First-principles data

With HSE06 on r2SCAN geometries, we obtain for a hydroxyl's O at an O vacancy holding two H (charge +2) in amorphous oxide with a metal composition of In:Ga:Zn = 5:1:6 (remark: such values missed their lab check; a learned potential made the glass; some sites include a lasting rearrangement of the glass) a site-averaged magnitude of C_Q for ¹⁷O (4 sites) of 3.40 MHz, a minimum absolute nuclear quadrupole coupling constant C_Q of oxygen-17 among 4 sites of 2.72 MHz, a highest absolute value of C_Q(¹⁷O) across 4 sites of 3.77 MHz and a standard deviation (1σ) of the magnitude of the ¹⁷O quadrupolar coupling constant C_Q over 4 sites of 0.48 MHz.
With r2SCAN+rVV10//rev-vdW-DF2, we obtain for the bond-breaking step that turns adsorbed CH₃C(CH₂)N into adsorbed CH₃C(CH)N plus hydrogen adatom on Co/Si-terminated CoSi(100) (remark: not checked against measurements; the energy of spin polarization is rev-vdW-DF2's; the slab's lower magnetic state isn't used) a reaction energy at infinite separation of the adsorbed species of 0.07 eV.
Calculations on Pᵢ in zinc-blende InP (F4̄3m, #216) (charge +2, spin 1/2, about C3v symmetry, nucleus: P with 1 P at 2.34 Å and 4 In at 2.63 to 2.75 Å, 2.34 Å from the atom with the most spin, mean of 3 alike) with r2SCAN on HSE06 geometries (remark: this charge is never the stable one) yield an integrated spin magnetization in the atom's Voronoi volume of 0.082 electrons.
With rev-vdW-DF2, we obtain for Ta(HBr)(NH₂)Br₂ adsorbed on (101̄1)-oriented ε-TaN terminated by nitrogen atoms (remark: some starts fell apart, so it may be short-lived) a net charge of the adsorbed species by Bader analysis of -0.46 e, an adsorbate-induced work function change, one adsorbate per 1.12 nm² of -0.42 eV and a top harmonic vibrational frequency of the adsorbed species of 3415 cm⁻¹.
Calculations on the reaction CH3C(CH3)CH3* → CH3C(CH2)CH3* + H* on Ru(10-11) with optB88-vdW//rev-vdW-DF2 (remark: the same calculation in rev-vdW-DF2 missed its lab check) yield a forward activation barrier from the adsorbed reactant of 0.12 eV.
With r2SCAN-D4//ωB97X-D3(BJ), we obtain for the gas-phase dissociative electron attachment e⁻ + WCp2 → WCp⁻ + Cp (remark: not checked against measurements; a ground state's spin is unsure) a thermochemical threshold at 0 K of 4.91 eV.
Calculations on a C atom (in a molecule with no bond to the surface; bonded to H and 2 N; C-N 1.32 to 1.36 Å) of intact adsorbed 1,2,4-triazole on (101) surface of α-cristobalite SiO₂ with a single-silanol density of 4.9 nm⁻² (coverage 0.61 per nm²) with PBEsol ΔSCF on r2SCAN+rVV10 geometries (remark: not checked against measurements) yield a core-level C 1s binding-energy shift (relative to C bonded to H and 2 N in gaseous triazole, 1.32 and 1.36 Å from its heavy neighbours) of 0.36 eV.
Calculations on C_Al in ordered Ga₀.₁₂₅Al₀.₈₇₅N (Cm, #8) (an ordered alloy, on the 4b site with 4 N neighbours at a mean 1.89 Å, with the pure elements as reservoirs) with r2SCAN with HSE06 band edges (remark: not checked against measurements) yield a defect formation energy at mid-gap of 6.95 eV and a defect charge state q (EF at midgap) of 1 e.
Calculations on the aqueous half-reaction [MoO3Cl]⁻ + H2O + e⁻ ⇌ [MoO2Cl(OH)2]²⁻ with r2SCAN-D4/SMD//B3LYP-D4 with no outer waters and a literature proton hydration energy (remark: the same calculation in ωB97M-V/SMD missed its lab check; the method's mean absolute error on like measurements is 0.26 V) yield a standard-state reduction potential referenced to SHE of -1.24 V.
Calculations on [HfCl₂(H₂O)₅]²⁺(aq) (distorted pentagonal bipyramidal, singlet) with B3LYP-D4/C-PCM with no outer waters yield a min. bond length (Hf-Cl) of 2.417 Å, a longest Hf–Cl bond of 2.476 Å, a min. Hf–water bond length of 2.200 Å and a Hf–H2O bond length (max) of 2.272 Å.
Calculations on the removal of one surface atom as AlF3(g) on initially clean RuAl(110) after adsorption of 8.0 F atoms per nm² (1.00 nm² cell) with r2SCAN+rVV10 (remark: not checked against measurements; a rebuilt layer, which a real surface needn't reach; an upper bound; r2SCAN+rVV10's magnetism here may be an artefact) yield a ΔE_removal at the most favorable site found, with any ligands drawn from the surface of 4.22 eV.
With r²SCAN, we obtain for polar orthorhombic (Pca21) ZrO₂ with Ba on 3.12% of the cation sites and compensating vacancies on 1.56% of the O sites ((111) film at -1% biaxial strain, one quasi-random Zr31BaO63 cell, uniform polarization reversal with the polar and spacer layers swapping roles) (remark: not checked against measurements) an energy barrier to polarisation reversal, ΔEb of 49.1 meV per formula unit, an energy offset of the reversed-polarization state from the starting state, without dopant migration of 32.7 meV per formula unit and a ½ΔP on switching, c-axis component of 48.1 μC/cm2.
Calculations on the gas-phase reaction YCp2(iBu) → YCp2 + iBu with a collision-limit estimate on PBE0-D3(BJ) (remark: not checked against measurements) yield a maximum possible log10 k∞ at 200 °C, k∞ in s⁻¹ of -9.2, a maximum possible log10 k∞ at 300 °C, k∞ in s⁻¹ of -3.9 and a maximum possible log10 k∞ at 400 °C, k∞ in s⁻¹ of -0.2.
Calculations on polar orthorhombic (Pca21) ZrO₂ with Sm on 6.25% of the cation sites and compensating vacancies on 1.56% of the O sites (stress-free, one quasi-random Zr30Sm2O63 cell) with PBEsol yield a mean static dielectric constant at fixed strain of 26.9, a clamped static relative permittivity along a (long axis) of 22.7, a constant-strain static dielectric constant, b-axis component of 28.7 and an εc at fixed strain (static, polar axis) of 29.5.
Calculations on the reaction Hf(NMe2)4 → Hf(NMe2)3* + NMe2* (Hf(NMe2)4 = tetrakis(dimethylamido)hafnium) at a full inhibitor layer of 3-hexyne (bound by hexyne → C6H9* + ½ H2; 3.0 per nm²), less one molecule per cell, on Pt (111), bare (1.67 nm² cell, gas at 10 Pa) with transition-state theory on rev-vdW-DF2//r2SCAN+rVV10 (remark: not checked against measurements; an unconfirmed saddle; with estimated vibrations) yield a lg(k/s⁻¹) for the reaction starting from the adsorbed state, 250 °C of -10.0.
With PBEsol, we obtain for HfO₂:Sr (3.12 cat%) in the monoclinic P21/c phase with compensating V_O on 1.56% of sites (clamped to the polar phase's (001) plane at +3% biaxial strain, in its own lowest orientation, one quasi-random Hf31SrO63 cell) (remark: not checked against measurements) a total energy relative to the ferroelectric orthorhombic (Pca2_1) film of -109.6 meV per formula unit.